Task: estimate the MACE-MPA-0 (machine-learned potential) result for Ga-site Hg (next to 1 As and 3 P) in hexagonal Ga3P2As (No. 186) (sublattice concentration 1/24).
Answer: energy of substitution 1.33 eV

Q: What does r2SCAN+rVV10 give for a neutral As vacancy in cubic IrAsTe (No. 198) (48-atom cell, μ_i = μ_i(pure element)) (remark: doubtful: it includes the strain energy of another functional's geometry)?
A: The formation energy E_f is 4.18 eV.

Q: What does vdW-DF3-opt1 give for the (110) surface of VPt3Zn2 (P4/mmm) (7.8 Å film) (remark: doubtful: it includes the strain energy of another functional's geometry)?
A: The surface energy σ is 2.25 J/m².

Task: estimate the r2SCAN result for a neutral Al vacancy (site 2 of 3) in tetragonal Y2Pd3AgAl4 (No. 115) (30-atom cell, μ_i = μ_i(pure element)).
Answer: formation energy E_f 2.05 eV

Q: What does HSE06 give for a neutral Mg interstitial in rhombohedral MgCd2Zn4Te7 (No. 160) (calculated in a cell of 42 atoms)?
A: The theoretical largest gap near E_F is 0.939 eV and the theoretical energy separation between the highest filled and lowest empty states is 0.826 eV.

Q: What does r2SCAN give for a (110)-oriented tetragonal Ni8Cu surface (No. 139) (10.4 Å slab)?
A: The mean NN distance is 2.420 angstrom, the film thickness (nucleus to nucleus) is 8.655 angstrom and the shortest interatomic distance d_min is 2.405 angstrom.

Q: What does r2SCAN give for a (101)-oriented tetragonal TaSn2 surface (No. 140) (10.8 Å slab)?
A: The WF is 4.36 eV.

Task: estimate the RPA@r2SCAN result for cubic TaMo2 (No. 227).
Answer: E_f 0.06 eV per atom

Task: estimate the rVV10 result for a neutral Br vacancy in trigonal HfTiBr6 (No. 162) (24-atom cell, μ_i = μ_i(pure element)).
Answer: formation energy E_f 3.47 eV

Task: estimate the r2SCAN result for Sn-site Si in L12 Pt3Sn (No. 221) (dopant: Si, 25%).
Answer: average bond length at the dopant site (12 nearest neighbors) 2.828 angstrom and volume change per atom -1.563 %

Task: estimate the HSE06 result for InAl4P2As3 (Imm2).
Answer: cell length a 4.016 angstrom, b-axis lattice constant 4.016 angstrom, c 28.41 angstrom, theoretical density 3.694 g cm⁻³, mean NN distance 2.441 angstrom and shortest interatomic distance d_min 2.401 angstrom

Q: What does optB88-vdW give for a neutral Mn vacancy in monoclinic AgMnO2 (No. 12) (calculated in a cell of 36 atoms) (remark: not the ground state; doubtful: the moment doesn't fit the electron count, so bands are partly filled on this k-mesh)?
A: The total spin moment per cell is 28.01 μB and the highest spin moment of any atom is 3.641 μB.

Task: estimate the HSE06 result for the (0001) surface of Sc4RhNi2 (R-3m) (14.4 Å film) (remark: doubtful: it includes the strain energy of another functional's geometry).
Answer: surface energy σ 1.02 J/m²

Task: estimate the HSE12s result for the (001) surface of MgSi2O5 (Cmcm) (9.6 Å film).
Answer: theoretical energy band gap 5.54 eV

Q: What does r2SCAN give for Si2CGe (Pmc21)?
A: The cell length a is 3.440 angstrom, the b-axis lattice constant is 6.092 angstrom, the c is 5.724 angstrom, the theoretical density is 3.899 g cm⁻³, the mean NN distance is 2.036 angstrom and the mean interatomic distance between silicon and its 2 nearest neighbouring atoms is 1.960 angstrom.

Q: What does r2SCAN give for the (100) surface of Cd5Se4Te (I-4) (4.9 Å film)?
A: The surface energy σ is 0.51 J/m².